HISS gives interstitial H near the Al2O3/Si(001) interface (6.3 Å into the amorphous Al2O3 from interface 1, the upper (001) face of Si against Al2O3, bonded to 1 O at charge +1, bonded to 2 Al at charge -1) (remark: one site in one model; includes a wider rearrangement of the stack; not converged with the cell's size; its depth differs with its charge; the same calculation in HSE06 missed its lab check) a (+1/-1) charge transition level above the Si VBM of 1.41 eV. hybrid DFT (HSE06) predicts that interstitial Si near the interface of HfO2/SiO2 on Si(001) (2.6 Å into the amorphous SiO2 from interface 1, the upper (001) face of Si against SiO2, bonded to 2 O at charge +2, bonded to 1 O + 2 Si at charge -2) (remark: one site in one model; one charge is only metastable; its depth differs with its charge; this method missed its lab check) has a (+2/+1) charge transition level above the Si VBM of -0.47 eV, an E_C − E_t (+2/+1, Si) of 1.59 eV, a (+2/+1) charge transition level above the a-SiO2 VBM of 3.30 eV, a (+2/+1) charge transition level below the CBM of amorphous SiO2 of 4.17 eV, a (+2/+1) charge transition level above the a-HfO2 VBM of 2.73 eV and a (+2/+1) charge transition level below the CBM of amorphous HfO2 of 2.82 eV. hybrid DFT (HSE06) predicts that interstitially incorporated O close to where the SiO2 film meets the Si(001) substrate in model 3 (0.1 Å into the Si from interface 1, bonded to 2 Si at charge 0, bonded to 2 Si at charge -2) (remark: one site in one model; a metastable level; its rebonding leaves an atom further out short of a bond; this method missed its lab check) has a (-1/-2) charge transition level above the Si VBM of 1.08 eV, an E_C − E_t (-1/-2, Si) of 0.05 eV, a (-1/-2) charge transition level above the a-SiO2 VBM of 4.50 eV and a (-1/-2) charge transition level below the CBM of amorphous SiO2 of 2.97 eV. DFT (r2SCAN) gives a near-interface Si vacancy in Si3N4/Si(001) (3.8 Å into the Si from interface 1, at a site bonded to 4 Si) (remark: one site in one model; one charge is only metastable; the defect moves or rebonds away from this site; includes a wider rearrangement of the stack; the carrier is trapped on other atoms nearby; not converged with the cell's size; the same calculation in HSE06 missed its lab check) a (+2/0) charge transition level above the Si VBM of -0.05 eV and a (+1/0) charge transition level above the Si VBM of -0.07 eV. hybrid DFT (HSE06) predicts that Hf_Si close to the HfO2–Si(001) interface (0.4 Å into the amorphous HfO2 from interface 2, the lower (001) face of Si against HfO2, at a site bonded to 2 O + 2 Si) (remark: one site in one model; one charge is only metastable; includes a wider rearrangement of the stack; not converged with the cell's size; this method missed its lab check) has a (+2/+1) charge transition level above the Si VBM of -0.03 eV, an E_C − E_t (+2/+1, Si) of 1.16 eV, a (+2/+1) charge transition level above the a-HfO2 VBM of 2.82 eV and a (+2/+1) charge transition level below the CBM of amorphous HfO2 of 2.73 eV. hybrid DFT (HSE06) predicts that an O vacancy with added 2 H near the interface of Si4O5N2 on Si(001) (1.5 Å into the amorphous Si4O5N2 from interface 1) (remark: one site in one model; one charge is only metastable; the passivant doesn't stay bonded at the defect; this method missed its lab check) has a (+2/0) charge transition level above the Si VBM of -0.22 eV. TASK predicts that interstitial H near the Si2N2O/Si(001) interface (1.3 Å into the Si from interface 2, bonded to 2 Si at charge +1, bonded to 1 Si at charge -1) (remark: one site in one model; the same calculation in HSE06 missed its lab check) has a (+1/0) charge transition level above the Si VBM of 0.72 eV and a (0/-1) charge transition level above the Si VBM of 0.72 eV. DFT (r2SCAN) gives interstitial H near the interface of Hf0.5Zr0.5O2/SiO2 on Si(001) (2.3 Å into the amorphous Hf0.5Zr0.5O2 from interface 2, the first interface of SiO2 with Hf0.5Zr0.5O2, bonded to 1 O at charge +1, bonded to 2 Hf at charge -1) (remark: one site in one model; one charge is only metastable; includes a wider rearrangement of the stack; the H stays a proton, with its electrons on the stack's own atoms; the same calculation in HSE06 missed its lab check) a (0/-1) charge transition level above the Si VBM of -0.25 eV.